Computed values

OH-terminated α-cristobalite SiO2(101) with 4.9 single Si-OH groups per nm², band of the bend of OH bonded to Si (mixed with the umbrella of CH3 bonded to Si; the higher in wavenumber of 2 such; one mode per cell) at the reacting site after the step O-H* + SiMe2(NMe2)2 → O-SiMe2(NMe2)* + HNMe2, 1.6 nm² per periodic cell | r2SCAN+rVV10 (remark: such values missed their lab check in r2SCAN+rVV10; the product may have lower forms) | ν̃_harm 1279 cm^-1